Computed values

Crystal & Symmetry & Case & Theory & Remark & Result & observed \\
\hline
tantalum molybdenum arsenide Ta$_{2}$MoAs$_{6}$ & C222 & - & DFT (r2SCAN) & - & density of states within about 0.2 eV of the Fermi level 0.426 states/eV per atom & - \\
ZrCrSb & Pnma & - & PBEsol+U & - & largest spin moment on one atom 3.853 μB & - \\
Ba2SrFeO6 & Fm-3m & - & DFT (r2SCAN) & - & elastic constant C44 26.82 GPa; largest spin moment on one atom 2.495 μB; Poisson's ratio (Hill average) 0.332; longitudinal speed of sound in a polycrystal 5.454 km/s; transverse speed of sound in a polycrystal 2.737 km/s; elastic Debye temperature 370.9 K & - \\
Mg$_{2}$TiSiN$_{4}$ & Pmn2$_{1}$ & (001) biaxial strain, ε$_{∥}$ = +1.5%, ε$_{⊥}$ = 0 & hybrid DFT (HSE06) & - & calculated band gap 3.91 eV & - \\
barium platinum nickel antimonide Ba$_{2}$PtNiSb$_{2}$ & P$\bar{6}$m2 & - & PBEsol+DMFT & - & largest lasting moment of a d shell in the paramagnet 0.529 μB; largest instantaneous moment of a d shell 0.997 μB; mass enhancement of the quasiparticles 2.225 & - \\
C$_{18}$H$_{14}$O$_{2}$S$_{2}$ & P$\bar{1}$ & - & r2SCAN+D3(BJ) & doubtful & hole mass (harmonic mean over directions) 1.545 m_e & - \\
Ga$_{4}$B$_{3}$P$_{7}$ & Imm2 & - & PET-MAD-S 1.6 (machine-learned potential) & - & energy of formation -0.34 eV/atom & - \\
lanthanum iron oxide LaFeO$_{3}$ & Imma & - & DFT-PBEsol & - & net moment 0.00 μB/atom & LaFeO3 (orthorhombic perovskite, Pnma): saturation moment per atom = 0.0088 μB (single crystal, in a saturating field, weak ferromagnetic moment of canted antiferromagnet) \\
Cs2AgPbBr5Cl & I4mm & - & hybrid DFT (HSE06) & - & volume 35.4 Å³/atom & - \\
silver potassium indium oxide AgKIn$_{2}$O$_{2}$ & Cm & - & DFT (r2SCAN) & - & energy of formation -1.02 eV/atom & - \\
Co$_{2}$P$_{2}$O$_{7}$ & P2$_{1}$/c & - & hybrid DFT (HSE06) & - & largest spin moment on one atom 2.760 μB & - \\
Cr-Al compound CrAl & Fd$\bar{3}$m & - & hybrid DFT (HSE06) & - & calculated band gap 0.87 eV & - \\
In3Al2AsSb4 & C2 & - & MACE-MPA-0+D3(BJ) (machine-learned potential) & - & volume 30.7 Å³/atom & - \\
Ga$_{4}$B$_{3}$N$_{6}$P & R3m & - & N12 & - & mean electron mass 0.32 m_e & - \\
Pd2PTe3 & P-3m1 & - & DFT-PBEsol & without LO-TO splitting & top optical phonon 240 cm-1 & - \\
In2NbSbO8 & P2 & - & DFT-PBEsol & - & calculated smallest direct gap 2.518 eV & - \\
Fe-Co-Pd-Cu compound Fe$_{3}$CoPdCu & P3m1 & - & PET-OMat-S (machine-learned potential) & without LO-TO splitting & top optical phonon 258 cm-1 & - \\
Fe-Co-Ga compound Fe$_{2}$Co$_{3}$Ga & Cmmm & - & PET-OMat-S (machine-learned potential) & - & shear modulus (Hill average) 83.31 GPa; Young's modulus (Hill average) 215.9 GPa; Poisson's ratio (Hill average) 0.296; longitudinal speed of sound in a polycrystal 5.816 km/s; transverse speed of sound in a polycrystal 3.132 km/s; elastic Debye temperature 458.9 K & - \\
Co-Al compound Co$_{5}$Al$_{7}$ & Amm2 & - & EAM (force field) & - & volume 14.2 Å³/atom & - \\
scandium iron zinc germanide Sc$_{2}$FeZn$_{4}$Ge$_{2}$ & I4/mmm & ferromagnetic order & DFT (LDA) & doubtful: it includes the strain energy of another functional's geometry & energy of formation -0.31 eV/atom & - \\
cubic K$_{2}$TeBr$_{6}$ & - & -3% [001] uniaxial strain & DD-PBE0 & - & calculated smallest direct gap 3.667 eV & - \\
silver tin selenide AgSn$_{2}$Se$_{3}$ & Immm & - & SevenNet-0 (machine-learned potential) & - & volume 25.1 Å³/atom & - \\
ZrAl3-type Pd$_{3}$In & I4/mmm & +1.5% [001] uniaxial strain & r2SCAN-L & doubtful: the average over energy may be far from the value at the Fermi level itself, and can even change the other way & density of states within about 0.2 eV of the Fermi level 0.365 states/eV per atom & - \\
Ni-Fe-Co compound Ni$_{5}$FeCo$_{4}$ & P4/mmm & - & SevenNet-l3i5 (machine-learned potential) & - & volume 11.0 Å³/atom & - \\